Computed values

r2SCAN+rVV10 predicts that the reaction O-H* + HfCpCl3 → O-HfCl3* + CpH (HfCpCl3 = trichloro(cyclopentadienyl)hafnium) on amorphous Ta₂O₅ with 4.7 OH per 100 Å² of surface (1.27 nm² cell) (remark: this method missed its lab check on barriers; one patch of a glass that a learned potential made; other bonds change too; the slab has a lower form) has an ETS relative to the separated reactants of -0.69 eV.